Simulation summary

InGaZnO4 in the amorphous state, Zn atom (bonded to 4 O at 1.89 to 1.99 Å), melt-quench model no. 4, without defects | HSE06 on r²SCAN geometries (remark: such values missed their lab check; a learned potential made the glass) | nuclear quadrupole coupling constant C_Q of ⁶⁷Zn: 22.7 MHz
C2H5OH adsorbed on bare Al(111), molecularly adsorbed at 0.91 per nm² | r²SCAN+rVV10 | work function shift upon adsorption: -0.98 eV
Ru(cyclo[C(CHCH3)CHCHCHCHCH])(chd)* → Ru(chd)* + cyclo[C(CHCH3)CHCHCHCHCH]* on Ru(0001), chd: 1,3-cyclohexadiene | harmonic transition-state theory on RPBE//rev-vdW-DF2 (remark: close to its periodic image, so may depend on the cell's size; the barrier may be far too high, as the path may not begin at the reactant's lowest pose; no saddle, as the path falls straight to the products) | log10(kf/s⁻¹) at 200 °C: 11.9 | log10(kf/s⁻¹) at 300 °C: 12.1 | log10(kf/s⁻¹) at 400 °C: 12.3 | log10(k_rev/s⁻¹) at 300 °C, per site at unit coverages: 3.1
a free-standing (001) film of 6 cation layers cut from antipolar orthorhombic (Pbca) HfO2, indexed on a 10.0 × 5.2 × 5.0 Å cell, with 2 × (O replaced by NH) on each face per 52 Å² cell | one-shot HSE06 on r²SCAN+rVV10 orbitals and geometries (remark: this method missed its lab check; sensitive to the arrangement of H; the k-mesh can miss a band edge) | ionization energy from the bulk VBM averaged over both surfaces: 7.59 eV
cubic In2O3, magnesium substitutional on indium paired with an indium monovacancy, charge -1, spin 1/2, on the In site with 6 O at a mean 2.18 Å and the In site with 6 O at a mean 2.19 Å, about C1 symmetry, nucleus: O with 1 Mg at 2.15 Å and 3 In at 2.17 to 2.20 Å, 2.78 Å from the atom with the most spin | r²SCAN on HSE06 geometries | nuclear quadrupole coupling constant of ¹⁷O: 1.84 MHz | net unpaired spin inside the atomic Voronoi polyhedron: 0.021 electrons
5-layer stack of GaS in AbbA CaaC AbbA CaaC AbbA stacking, stacking listed bottom to top, anions in uppercase | rev-vdW-DF2 (remark: not checked against measurements) | a (fixed at the monolayer value): 3.600 Å | Eb per interface: 15.91 meV/Å^2 | Δφ (electrostatic potential in vacuum, above minus below): 0.0 mV | P_2D (out of plane, positive upward): 0.000 pC/m
a-SiO2 with an OH site density of 4.1 sites/nm², reaction O-H* + Hf(MeCp)2Me2 → O-Hf(MeCp)2Me* + CH4 (Hf(MeCp)2Me2 = dimethylbis(methylcyclopentadienyl)hafnium) at a full inhibitor layer of (dimethylamino)trimethylsilane (bound by SiMe3(NMe2) + H* → SiC3H9* + C2H7N; 2.8 per nm²), less one molecule per cell,, lateral cell area 1.45 nm², under 10 Pa of gas | transition-state theory on ωB97M-V//r²SCAN+rVV10 (remark: not checked against measurements; one patch of a glass that a learned potential made; the slab has a lower form; with estimated vibrations) | Arrhenius activation energy of the surface reaction starting from the adsorbed state at 250 °C: 1.16 eV | lg(k/s⁻¹) for the reaction starting from the adsorbed state, 250 °C: 1.0 | log10(k_−1/s⁻¹) for the reverse step at 250 °C: -7.2 | log10 of the fraction of impinging molecules that react at 250 °C: -9.4
adsorbed IrI3 on Ir(111) | optB88-vdW//rev-vdW-DF2 (remark: the same calculation in rev-vdW-DF2 missed its lab check on binding energies) | free energy of adsorption with harmonic vibrational contributions at 200 °C and 10 Pa: -4.48 eV | free energy of adsorption with harmonic vibrational contributions at 300 °C and 10 Pa: -4.18 eV | free energy of adsorption with harmonic vibrational contributions at 400 °C and 10 Pa: -3.88 eV